Simulation summary

Crystal & Space group & Case & Functional & Remark & Surface energy per unit area [J m-2] \\
\hline
SrY2Ni4Ga2 & C2/m & (010) surface, 8.1 Å film & GGA-PBEsol & - & 1.46 \\
Ni5Cu6 & C2/m & (100) surface, 12.2 Å film & SevenNet-0 (machine-learned potential) & - & 2.05 \\
TiRhCoZn & F-43m & (110) surface, 4.2 Å film & HISS & doubtful: it includes the strain energy of another functional's geometry & 2.43 \\
ordered Cd$_{0.75}$Zn$_{0.25}$S$_{0.75}$Te$_{0.25}$(010) slab & Cm & 10.3 Å slab & Stillinger-Weber (force field) & - & 0.78 \\